the reaction Al(CH3)3Br* → Al(CH3)2Br* + CH3* on Al-terminated Al3Ti(110) by optB88-vdW//rev-vdW-DF2 (remark: this method puts whole depositions too far uphill; an adsorbate has partly split) → reaction energy (each species adsorbed separately) -0.24 eV
interstitial Se inside the layer of free-standing monolayer GaSe by HSE06 (remark: not checked against measurements) → formation energy when neutral (from solid Se) 0.60 eV, formation energy when neutral (Ga-rich) 2.02 eV, formation energy when neutral (Se-rich) 0.60 eV
the reaction H2* + Cl* → HCl* + H* on Si-terminated CoSi2(111) by optB88-vdW//rev-vdW-DF2 (remark: the same calculation in rev-vdW-DF2 missed its lab check) → activation barrier from the separately adsorbed reactants 1.15 eV
Ge, As on a lattice site (As_{Ge}), charge state +1 by HSE06 → on-site force constant of As (in any direction) 11.2 eV/Å²
interstitial hydrogen in amorphous indium gallium zinc oxide (In:Ga:Zn = 1:4:1), 174-atom model no. 5 by HSE06 (relaxed in HSE06) (remark: a learned potential made the glass; the activation energy is too high, to judge by measurements) → long-range migration barrier from the deepest site (charge +1) 1.56 eV
Ta (Im-3m, cubic), (112)[-1-11] shear at a constant hydrostatic pressure of 4 GPa, other stress components relaxed, stress and strain relative to the hydrostatic state by r2SCAN (remark: past the first instability in r2SCAN) → volume change (at 17.5% shear strain) 0.8 %, volume change (at 19.3% shear strain) 0.9 %, volume change (at 21% shear strain) 1.0 %, volume change (at 22.8% shear strain) 1.2 %, volume change (at 24.5% shear strain) 1.3 %
amorphous InGaZnO4 (cooled at 270 K/ps), O atom (bonded to 1 In, 1 Ga and 2 Zn at 1.90 to 2.15 Å), defect-free, quenched sample 6 by LAK on r2SCAN geometries (remark: such values missed their lab check; a learned potential made the glass) → quadrupole coupling C_Q of ¹⁷O 3.92 MHz
amorphous Al2O3 with 7.2 OH per nm², reaction O-[C3H9Si]* + AlMe3 → O-AlMe2* + [C3H9Si]Me (AlMe3 = trimethylaluminium) at a full inhibitor layer of (dimethylamino)trimethylsilane (bound by SiMe3(NMe2) + H* → SiC3H9* + C2H7N; 2.7 per nm²), 1.11 nm² cell by r2SCAN+rVV10 (remark: one patch of a glass that a learned potential made; the slab has a lower form) → reacting Si-C distance at the transition state 2.05 Å, reacting Al-O distance at the transition state 1.76 Å, reacting Si-O distance at the transition state 2.02 Å, reacting Al-C distance at the transition state 2.24 Å
gaseous Co(SiCl3)(CO), name: carbonyl(trichlorosilyl)cobalt by ωB97M-V//ωB97X-D3(BJ) (remark: not checked against measurements; spin-contaminated) → vertical ionization energy 9.10 eV, vertical electron affinity 1.57 eV
Σ7 (41-50) twin boundary in WC-type WC by RPBE (remark: not checked against measurements) → grain boundary energy 3.014 J/m²
extra aluminum atom in amorphous SiOₓ where x = 1.75, charge state q = 0, lowest-energy site per supercell, averaged over supercells by DD-PBE0 on r2SCAN geometries (remark: not checked against measurements; the glass is a bond-switching model) → solution energy (against a free Al atom) -1.16 eV
aqueous cleavage of the Y-O bond of Y(OH)2(H2O)-OSi(OH)3 (a cluster model of a silicate of Y) by acid hydrolysis with H3O⁺, 3 additional explicit water molecules, 1 M etchant, hydrolysis by PBE0-D3(BJ)/SMD//B3LYP-D4 (remark: this method missed its lab check; the change with temperature is unreliable; the metal has fewer neighbors than in many solids, so may react far more easily than its film; the metal may hold too few waters; ωB97M-V's barriers on metals are below measured ones; forms with a further bridge, which can be much lower, were left out) → log10 of the Eyring rate per bond in s⁻¹ (80 °C, 1 mol/L of etchant) 7.6, log10 of the Eyring rate per bond in s⁻¹ (160 °C, 1 mol/L of etchant) 8.4
(001)-oriented polar orthorhombic Hf0.5Zr0.5O2 (space group Pca2_1) between short-circuited (111)-oriented rhodium electrodes, d = 8 cation planes, ordered cation sublattice, fcc Rh strained to be commensurate with the film, one domain, abrupt junctions, P referred to cubic fluorite and pointing toward higher plane numbers by r2SCAN+rVV10 (remark: not checked against measurements; the electrode is strained by up to 5.4%) → mean cation Bader charge in cation plane 7 2.67 e, mean cation Bader charge in cation plane 8 2.45 e
a free-standing (101) film of 4 cation layers cut from polar orthorhombic (Pca21) ZrO2, polar axis c, with 3 H2O taken up on each face and 1 × (H⁺ taken off on the positive face and H⁺ added on the negative face) per 37 Å² cell by r2SCAN+rVV10 (remark: not checked against measurements; sensitive to the arrangement of H; the k-mesh can miss a band edge) → electron affinity (from the bulk band edge, polarization's positive face) 1.17 eV, electron affinity (from the bulk band edge, polarization's negative face) 1.53 eV
CH2NH2 adsorbate on Ir(111) by rev-vdW-DF2 → shortest bond from adsorbate C to surface Ir 2.11 Å, shortest bond from adsorbate N to surface Ir 2.13 Å, C-H bond length within the adsorbate 1.10 Å, C-N bond length within the adsorbate 1.50 Å, longest N-H bond length within the adsorbate 1.03 Å
SiHCl3(a) → SiCl3(a) + H(a) on the Ni(111) facet by harmonic transition-state theory on r2SCAN+rVV10//rev-vdW-DF2 (remark: the same calculation in rev-vdW-DF2 missed its lab check on barriers; the path may rise further; it probably has a faster way to split; only an estimate, as no saddle converged; further bonds break past the saddle) → log10 of the forward rate constant in s⁻¹ (200 °C) 8.9, log10 of the forward rate constant in s⁻¹ (300 °C) 9.4, log10 of the forward rate constant in s⁻¹ (400 °C) 9.9, log10 of the backward rate constant in s⁻¹ (300 °C, per site at unit coverages) -4.7, log10 of the reaction probability per collision from the gas (300 °C) -2.0
a-InGaZnO (In:Ga:Zn = 10:1:1), O atom (bonded to 3 In and 1 Zn at 1.99 to 2.23 Å), defect-free, melt-quenched sample 4 by LAK on r2SCAN geometries (remark: such values missed their lab check; a learned potential made the glass) → quadrupole coupling C_Q of ¹⁷O -2.75 MHz
Si, vacancy–H defect pair (V_{Si}–H_{i}), charge 0, Cs symmetry, local vibrational mode: the 3rd highest of 3, a bend or wag of H across its bond to Si by RPBE at r2SCAN's lattice → harmonic wavenumber (64-site cell, one k-point) 559 cm-1
the W adatom on bcc W(110), in a larger cell of 126 sites, ideal cut by r2SCAN (remark: not checked against measurements) → formation energy (against the bulk) 1.39 eV
8-formula-unit SrHfO3 perovskite supercell with 6 Ca substituted for Sr, one special quasirandom structure relaxed to zero stress, space group P21/m, pseudocubic a ≤ b ≤ c by LDA (remark: not checked against measurements) → lattice constant a 3.957 Å, lattice constant b 3.964 Å, lattice constant c 3.974 Å, volume per formula unit 62.30 Å³, mean bond angle at the anions that join octahedra 147.3 degrees, largest deviation of a cell angle from 90° 1.6 degrees
RuCp2 adsorbed on hydroxylated bixbyite In2O3(111), with 3.4 bridging OH per nm², molecular adsorption, coverage 0.56 nm⁻² by RPBE-D3//r2SCAN+rVV10 (remark: not checked against measurements) → adsorption energy (negative if bound) -0.75 eV
H adatom on clean Cu(100), adsorbate density 0.99 nm^-2 by RPBE → shortest bond from adsorbate H to surface Cu 1.91 Å
monoclinic Hf0.5Zr0.5O2 of space group P21/c doped with Al (3.12% of cation sites) and Y (3.12% of cation sites), compensated by vacancies on 1.56% of O sites, fully relaxed, single Hf15Zr15AlYO63 SQS by HSE06 on r2SCAN+rVV10 geometries (remark: not checked against measurements) → energy relative to the polar Pca21 phase -58.0 meV per formula unit
tetragonal MoSi2(112) slab with Si termination and a (CH3)3CN adsorbate layer, surface cell area 1.65 nm² by RPBE//rev-vdW-DF2 (remark: not checked against measurements; the surface itself rearranges) → mean formation energy per adsorbate (4.2 per nm², against CH4(g), NH3(g) and H2(g)) 5.00 eV